Simulation summary

gaseous SiH2F(NsBu2), name: (di-sec-butylamino)fluorosilane by binary-encounter-Bethe (BEB) theory on Hartree-Fock orbitals with an ωB97M-V threshold (remark: this method missed its lab check) -> peak total electron-impact ionization cross section 26.6 Å²
gaseous SiCl(NH2)3, name: triaminochlorosilane by binary-encounter-Bethe (BEB) theory on Hartree-Fock orbitals with an ωB97M-V threshold (remark: this method missed its lab check) -> peak total electron-impact ionization cross section 13.3 Å²
gaseous Ti(SMe)4, name: tetrakis(methanethiolato)titanium by binary-encounter-Bethe (BEB) theory on G0W0 levels//ωB97X-D3(BJ) (remark: not checked against measurements) -> peak total electron-impact ionization cross section 33.6 Å², electron energy at the peak of the ionization cross section 64 eV
gaseous GeHF2, name: difluorogermyl radical by binary-encounter-Bethe (BEB) theory on G0W0 levels//ωB97X-D3(BJ) (remark: this method missed its lab check) -> peak total electron-impact ionization cross section 5.68 Å²
gaseous ZnHMe, name: hydrido(methyl)zinc by binary-encounter-Bethe (BEB) theory on G0W0 levels//ωB97X-D3(BJ) (remark: this method missed its lab check) -> peak total electron-impact ionization cross section 6.82 Å²
gaseous PH2(iPr), name: isopropylphosphine by binary-encounter-Bethe (BEB) theory on Hartree-Fock orbitals with an ωB97M-V threshold (remark: this method missed its lab check) -> peak total electron-impact ionization cross section 12.4 Å²
gaseous SiMe2(OEt), name: ethoxodimethylsilicon by binary-encounter-Bethe (BEB) theory on G0W0 levels//ωB97X-D3(BJ) (remark: this method missed its lab check) -> peak total electron-impact ionization cross section 17.6 Å²
gaseous ZnMe(NCO), name: (isocyanato)(methyl)zinc by binary-encounter-Bethe (BEB) theory on G0W0 levels//ωB97X-D3(BJ) (remark: this method missed its lab check) -> peak total electron-impact ionization cross section 10.6 Å²
gaseous NFCl, name: chlorofluoronitrogen by binary-encounter-Bethe (BEB) theory on Hartree-Fock orbitals with an ωB97M-V threshold (remark: this method missed its lab check) -> peak total electron-impact ionization cross section 5.29 Å²
gaseous ZnH(iPr), name: hydrido(isopropyl)zinc by binary-encounter-Bethe (BEB) theory on G0W0 levels//ωB97X-D3(BJ) (remark: this method missed its lab check) -> peak total electron-impact ionization cross section 12.5 Å²
gaseous TeH(OtBu), name: (tert-butoxo)hydridotellurium by binary-encounter-Bethe (BEB) theory on G0W0 levels//ωB97X-D3(BJ) (remark: this method missed its lab check) -> peak total electron-impact ionization cross section 19.1 Å²
gaseous Rh(hfac)(CO)2, name: dicarbonyl(hexafluoroacetylacetonato)rhodium by binary-encounter-Bethe (BEB) theory on G0W0 levels//ωB97X-D3(BJ) (remark: not checked against measurements) -> peak total electron-impact ionization cross section 29.5 Å², electron energy at the peak of the ionization cross section 100 eV